{"formula": "HfO2", "sg": "Pca21", "case": "Sc on Hf's site next to Ta on Hf's site, charge -1, spin 1/2, about C1 symmetry, nucleus: Hf with 7 O at 2.04 to 2.25 Å, 3.51 Å from the atom with the most spin", "xc": "DD-PBE0 on HSE06 geometries", "remark": "hardly checked against measurements for such a metal; the electron may be partly the host's own; the isotropic part lacks core polarization", "Hf-177 isotropic HFCC [MHz]": 9.28, "dipolar ¹⁷⁷Hf hyperfine coupling constant T (A∥ = a_iso + 2T) [MHz]": -0.29}
{"formula": "elementary step CH3Cl* → CH3* + Cl* on D0₂₃-type ZrAl3(110) with Al termination", "xc": "r²SCAN+rVV10//rev-vdW-DF2", "remark": "the same calculation in rev-vdW-DF2 missed its lab check", "Ea from the adsorbed reactant [eV]": 0.31, "transition-state level on the energy profile, with the gas-phase reactant as zero [eV]": -0.07}
{"formula": "MeOH adsorbed on AlN(10-10), with one NH2 on each top Al and one H on each top N", "case": "coverage 1.08 per nm², intact", "xc": "r²SCAN+rVV10", "shortest donor-H-to-acceptor distance in O-H···N hydrogen bonds from the adsorbate [Å]": 1.68, "largest adsorption-induced change in O-H bond length [Å]": 0.056, "largest adsorption-induced change in C-H bond length [Å]": 0.009, "largest adsorption-induced change in C-O bond length [Å]": -0.007}
{"formula": "Y,Ge-codoped polar orthorhombic (Pca2_1) HfO2 with Y on 12.5% and Ge on 6.25% of the cation sites and compensating vacancies on 3.12% of the O sites", "case": "fully relaxed Hf26Y4Ge2O62 supercell, one special quasi-random structure", "xc": "HSE06", "remark": "not checked against measurements", "a [Å]": 5.247, "lattice parameter b [Å]": 5.078, "unit-cell dimension along the c axis [Å]": 5.110}
{"formula": "Ia-3 In2O3 containing 1.9×10²¹ Ce atoms/cm³ in place of 6.25% of the In atoms", "case": "neutral impurity under periodic boundary conditions, site surrounded by 6 O, site-symmetry group 2, cell held at the undoped r2SCAN lattice, without spin-orbit coupling", "xc": "HSE06 on r²SCAN geometries", "remark": "not checked against measurements; another form is close in energy, and other methods may prefer it; dopant states pin the Fermi level, so the carrier count is an estimate", "Fermi level relative to the conduction band minimum in the rigid-band model of the undoped host with the same number of electrons [eV]": 0.642, "DOS at the Fermi level in the rigid-band approximation (undoped host, same electron density) [per eV per cm³]": 8.3e+20}
{"formula": "O vacancy near the interface of orthorhombic HfO2(100) on amorphous SiO2", "case": "3.3 Å from interface 2 in a-SiO2, coordinated by 2 Si", "xc": "TASK", "remark": "one site in one model; the same calculation in HSE06 missed its lab check", "effective correlation energy U for defect charge q = +1 [eV]": -1.08}
{"formula": "loss of one Cl atom from adsorbed AlCl3 to the Mo(110) surface, leaving AlCl2* and Cl*", "xc": "harmonic transition-state theory on RPBE//rev-vdW-DF2", "remark": "it probably has a faster way to split; no saddle, as the path falls straight to the products; further bonds break past the saddle", "200 °C forward rate constant, log10(k/s⁻¹)": 5.7, "300 °C forward rate constant, log10(k/s⁻¹)": 6.8, "400 °C forward rate constant, log10(k/s⁻¹)": 7.5, "base-10 logarithm of the per-site reverse rate constant in s⁻¹ at 300 °C and unit coverages": 4.6, "log10 of the reaction probability per gas-surface collision at 300 °C": 0.0}
{"formula": "Ag3Sn", "sg": "Pmmn", "case": "D0a, b < c < a, uniaxial tension along [001], other stresses relaxed", "xc": "r2SCAN", "remark": "past the first instability in r2SCAN", "transverse strain along [100] at 17.5% tensile strain [%]": -3.5, "transverse strain along [100] at 20% tensile strain [%]": -3.7, "transverse strain along [100] at 22.5% tensile strain [%]": -4.1, "transverse strain along [100] at 25% tensile strain [%]": -4.4, "transverse strain along [100] at 27.5% tensile strain [%]": -4.6}
{"formula": "a-InGaO (In:Ga = 1:5)", "case": "Ga atom (neighbours O at 1.89, 1.92, 1.97, 1.99 and 2.25 Å; nearest metal Ga at 2.76 Å; 1.4 Å from the defect) at an O vacancy with one H 3.3 Å away (charge 0; as H on metal; the missing O was bonded to 3 Ga; the metals nearest to the vacant site are Ga at 1.4 Å, Ga at 1.8 Å, Ga at 2.2 Å, Ga at 3.2 Å and Ga at 3.6 Å)", "xc": "HSE06 on r²SCAN geometries", "remark": "not checked against measurements; a learned potential made the glass; this method's Ga and In couplings were 30 to 70% too small in two measured radicals; the isotropic part lacks core polarization; this form is never the stable one in HSE06", "⁶⁹Ga isotropic hyperfine coupling constant [MHz]": 421, "⁶⁹Ga hyperfine tensor principal component with the smallest absolute value [MHz]": 388, "⁶⁹Ga HFC tensor principal value of intermediate magnitude [MHz]": 392, "⁶⁹Ga hyperfine principal value (largest in magnitude) [MHz]": 484}
{"formula": "subsurface F interstitial at the Si-terminated (112) surface of tetragonal MoSi2", "case": "weakest-bound F at 9.7 atoms/nm² (8/cell), most stable site at 2.15–4.3 Å depth, others still adsorbed", "xc": "rev-vdW-DF2", "remark": "a whole plane shifted sideways, so it may depend on the slab's size", "F height above the topmost atoms of the clean surface [Å]": -3.06, "shortest F–Si distance [Å]": 1.79, "shortest F–Mo distance [Å]": 2.14, "nearest-neighbor F–F distance between this atom and the rest of the layer [Å]": 4.15, "AIM atomic charge q_F [e]": -0.92}
{"formula": "reaction Ti(N(CH3)2)2Cl2* → Ti(CH3NCH2)(N(CH3)2)Cl2* + H* on Si-terminated C54-TiSi2(111) precovered with 7.3 CH3 per nm²", "case": "supercell area of 1.36 nm²", "xc": "r²SCAN+rVV10//rev-vdW-DF2", "remark": "the same calculation in rev-vdW-DF2 missed its lab check on clean surfaces' barriers; the layer has a lower arrangement that the search missed; the surface itself rearranges; counts from the reactant's rearranged layer; may include a further rebuilding of the surface", "transition-state level on the energy profile, with the gas-phase reactant as zero [eV]": 1.18}
{"formula": "regular Si–O bond near the interface between amorphous SiO2 and amorphous Al2O3 on top of it", "case": "0.4 Å into the amorphous Al2O3 from interface 1, total charge 0, reaction: Si-O + H2O → Si-OH + H-O", "xc": "r²SCAN + transition-state theory with a kT/h prefactor", "remark": "one path at one site in one model; not checked against measurements", "base-10 logarithm of the zero-point-corrected forward rate in s⁻¹ at 125 °C": -20.3, "base-10 logarithm of the zero-point-corrected forward rate in s⁻¹ at 400 °C": -6.5, "zero-point-corrected log10 of the reverse reaction rate in s⁻¹ at 125 °C": -11.1, "zero-point-corrected log10 of the reverse reaction rate in s⁻¹ at 400 °C": -1.1}
{"formula": "bare Ru(0001)", "case": "band of the symmetric N-C stretch of CH3 bonded to N (4 modes per cell) at the reacting site after the step Ti(NMe2)4 → Ti(NMe2)3* + NMe2*, 1.0 nm² cell", "xc": "r²SCAN+rVV10", "remark": "the product may have lower forms", "average length of the stretching bonds [Å]": 1.459, "Cartesian interatomic force constant along the bond [eV/Å²]": 18.5}
{"formula": "(3OH + H2O)/GaN(0001) with one adsorbate on each top-layer Ga", "case": "surface Ga atom (bonded to 3 N, and to 2 F of the adsorbate; 1.8 Å below the adsorbate-free surface's top heavy atom) beside reacted MoF6 (turned into F6MoO (with O from the slab, on Ga)), adsorption density 0.95 nm⁻²", "xc": "PBEsol ΔSCF on r²SCAN+rVV10 geometries", "remark": "its lab check passed, but had no case like this; the slab has an unscreened polarization field; the surface is metastable, as it has a lower form; the slab's own field lowers the top's lines by roughly 0.2 eV against the substrate's; its calibration, in a metal, may not carry over; other products may be lower", "Ga 2p3/2 core-level binding energy (CLBE, from the surface's pre-adsorption vacuum level, aligned to one measured peak) [eV]": 1122.43}
{"formula": "AlN in the flat-layer P6_3/mmc-type hexagonal structure (planarity imposed), with Zn on 16.7% and Zr on 16.7% of cation sites", "case": "lattice-matched in plane to wurtzite (0001), biaxially strained by -2%, one SQS supercell (Al32Zn8Zr8N48)", "xc": "r²SCAN+rVV10", "effective CN of N": 3.2, "average bond length of N [Å]": 1.840}
{"formula": "reaction Cu(iPr-amd)* → Cu(CH3CH(CH3)NC(CH2)NCH(CH3)CH3)* + H* on Al/Cu-terminated η2-CuAl(001) (axes b < c < a)", "case": "iPr-amd: N,N'-diisopropylacetamidinate", "xc": "r²SCAN+rVV10//rev-vdW-DF2", "remark": "this method puts whole depositions too far uphill", "ΔrE for separately adsorbed species [eV]": 0.27}
{"formula": "(001)-oriented silicon with a clean 2×1 surface", "case": "reaction GeH3SiH3(g) → GeH2SiH3* + H* (dissociative adsorption) at neighbouring atoms of two dimers in one row (bare Si and bare Si), cell area 2.36 nm²", "xc": "HSE06-D3(BJ)//r²SCAN+rVV10", "remark": "its k-points omit Γ, so the gap may be too wide", "theoretical pre-reaction bandgap of the thin slab with surface states included [eV]": 0.94, "top of the slab's occupied states referenced to vacuum before the step [eV]": -5.50, "energy of the slab's lowest unoccupied state relative to the vacuum level before reaction [eV]": -4.56, "theoretical thin-slab Eg at the TS including surface states [eV]": 0.97, "theoretical thin-slab Eg including surface states in the adsorbed-product state [eV]": 0.84}
{"formula": "N on O's site near the interface of SiO2 on the polar faces of 4H-SiC", "case": "0.9 Å into the amorphous SiO2 from interface 1, the Si face, (0001), of 4H-SiC against SiO2, at a site bonded to 2 Si", "xc": "HSE06", "remark": "one site in one model", "total spin magnetisation in charge state -1 [Bohr magnetons]": 0.00, "shortest bond distance from the N atom, to a neighbouring Si, charge state -1 [Å]": 1.599, "IAO-based partial atomic charge on N at total charge -1 [e]": -1.21}
{"formula": "SiF4 adsorbed at the bare (110) facet of GaAs", "case": "coverage 0.74 × 10¹⁴ cm⁻², molecular state", "xc": "rev-vdW-DF2//r²SCAN+rVV10", "remark": "the same calculation in r2SCAN+rVV10 missed its lab check", "binding energy to the surface (negative if bound) [eV]": -0.26}
{"formula": "amorphous In-Ga-Zn-O (In:Ga:Zn = 2:1:3)", "case": "Zn atom (bonded to 4 O and 1 H; to 5 O without the defect; 1.69 Å from the defect) at interstitial H (charge -1; as H on metal; nearest metals Zn at 1.7 Å, Zn at 1.7 Å, Zn at 2.5 Å, Zn at 2.7 Å and In at 3.0 Å)", "xc": "r2SCAN", "remark": "not checked against measurements; a learned potential made the glass; usually not the lowest form at this charge; includes a lasting rearrangement of the glass; without the cell's charged background, about 0.2 eV higher per unit of positive charge; with the core hole its sign may differ", "initial-state contribution to the Zn 1s binding energy shift from the average over Zn atoms in the defect-free film [eV]": 0.62, "initial-state contribution to the Zn 1s binding energy shift, referenced to the same atom with no defect present [eV]": 0.70}
{"formula": "AlCl3* → AlCl2* + Cl*, Al/Ni-terminated NiAl(110), 2.4 acac nm⁻² precoverage", "case": "1.64 nm² cell, acac: acetylacetonate", "xc": "rev-vdW-DF2", "remark": "this method missed its lab check on clean surfaces' barriers; the saddle has no imaginary mode on a rigid slab", "Ea from the adsorbed reactant [eV]": 0.18, "transition-state level on the energy profile, with the gas-phase reactant as zero [eV]": -1.55}
{"formula": "cristobalite-like GeSe2", "sg": "I-42d", "case": "Bi replacing Ge", "xc": "r²SCAN+rVV10", "Q_Bader(Bi), q = +1 [e]": 0.99, "Q_Bader(Bi), q = 0 [e]": 1.04, "Q_Bader(Bi), q = -1 [e]": 1.05}
{"formula": "Ta at the [1-10]-tilt Σ11 (332) symmetric grain boundary in fcc Cu", "case": "dopant on Cu site, 0.83 dopant atoms/nm²", "xc": "r2SCAN", "shortest tantalum-copper distance [Å]": 2.56, "Bader charge of the Ta solute [e]": 1.21, "extra boundary-normal displacement of the grains compared with the clean boundary (positive = expansion) [Å]": 0.03}
{"formula": "cubic InP", "sg": "F-43m", "case": "vacancy–S complex (Vac_P–S_P), charge +1, spin 1/2, about C1 symmetry, nucleus: In with 3 P at 2.56 to 2.60 Å and 1 In at 3.22 Å, with the most spin", "xc": "PBEsol on HSE06 geometries", "remark": "this charge is never the stable one", "spin density integrated over the atom's Voronoi cell [electrons]": 0.231}